First-principles data

Q: What does BEEF-vdW give for hafnium on the scandium site (Hf(Sc)) (site 1 of 2) in monoclinic calcium scandium selenide (CaSc4Se5) (space group C2/m, no. 12) (sublattice concentration 1/12) (remark: doubtful: it includes the strain energy of another functional's geometry)?
A: The substitution energy E_sub is 1.7 eV.

Task: estimate the PET-MAD-S 1.6 (machine-learned potential) result for CsSnF3 (space group Pnma).
Answer: lowest ω_opt(Γ) (< 0 if imaginary) 16.50 cm-1

Q: What does DFT-HSE06 give for a (10-10) film of AgTl2VCl6 (about 12 Å thick (on the ordered crystal's own axes))?
A: The valence band maximum below the vacuum level is 6.6 eV.

Task: estimate the DFT-r2SCAN result for Si substituting for C in Hf4GeC2P (space group P-6m2) (1 in 8).
Answer: density of states N(E) averaged over approximately E_F ± 0.4 eV 0.311 states/eV per atom

Q: What does DFT-r2SCAN give for the (100) surface of orthorhombic Rh5Ge2Si (space group Pbam, no. 55) (8.1 Å thick film)?
A: The surface energy is 1.7 J m⁻².

Q: What does DFT-r2SCAN give for a neutral hydrogen-site vacancy (V(H)) in trigonal RbGaPH (space group P3m1, no. 156) (periodic cell with 36 atoms)?
A: The mean outward displacement of first-shell atoms from the defect site is -0.098 Å and the largest displacement of a host atom is 0.098 Å.

Q: What does DFT-HSE06 give for monoclinic SbGaO3 (space group Cm, no. 8) (remark: doubtful)?
A: The electron effective mass is 0.41 m₀.

Q: What does DFT-PBEsol give for tetragonal niobium nitride (Nb8N) (space group P42/mnm, no. 136)?
A: The density of states N(E) averaged over approximately E_F ± 0.4 eV is 0.877 states/eV per atom.

Task: estimate the N12 result for zinc on the cobalt site (Zn(Co)) in cubic intermetallic Mn2CoIn (space group F-43m, no. 216) (sublattice concentration 1/8) (remark: doubtful: it includes the strain energy of another functional's geometry).
Answer: substitution energy E_sub 0.3 eV

Task: estimate the PBEsol+SOC result for VNi (space group P4/nmm).
Answer: theoretical electronic band gap 0.0 eV

Task: estimate the DFT-r2SCAN result for the (001) surface of Li2Cu2TiS4 (space group I-42m) (11.2 Å film).
Answer: mean nearest-neighbour (NN) spacing 2.277 Å, extent of the slab's atomic coordinates along the surface normal 9.763 Å and separation of the closest pair of atoms 2.208 Å

Q: What does DFT (LDA) give for trigonal molybdenum carbide (Mo2C) (space group P-31m, no. 162)?
A: The density of states N(E) averaged over approximately E_F ± 0.4 eV is 0.697 states/eV per atom.

Task: estimate the DFT-r2SCAN result for Hf2ZrAlN (space group Cmc21).
Answer: density of states N(E) averaged over approximately E_F ± 0.4 eV 0.484 states/eV per atom, VRH shear modulus G 103.7 GPa, polycrystalline Young's modulus (Hill) 254.7 GPa, mixing energy relative to Hf3AlN and Zr3AlN in the Cmcm structure 0.125 meV/atom, Voigt-Reuss-Hill Poisson ratio ν_VRH 0.228 and longitudinal acoustic velocity (polycrystalline average) 5.539 km s⁻¹

Q: What does v2-sregTM give for the (001) surface of monoclinic indium gallium antimonide (In2GaSb3) (space group C2/m, no. 12) (16.8 Å thick film)?
A: The density of states N(E) averaged over approximately E_F ± 0.2 eV is 0.470 states/eV per atom.

Task: estimate the HSE03 result for the (010) surface of MgSn2Sb2 (space group Cmc21) (8.6 Å film).
Answer: theoretical electronic band gap 0.3 eV

Q: What does DFT-r2SCAN give for monoclinic intermetallic Ni2Fe2CoPd2 (space group Pm, no. 6)?
A: The theoretical electronic band gap is 0.0 eV.